First-principles data

CdF2 in P42/mnm, #136; PBEsol; ε_∞ (isotropic average) 2.641; zero-frequency electronic refractive index (directional average) 1.625; optical birefringence (extraordinary minus ordinary) 0.044 [experiment: CdF2 (Fm-3m): refractive index = 1.56 (at 589 nm, 298 K); CdF2 (fluorite, Fm-3m): electronic permittivity = 2.4]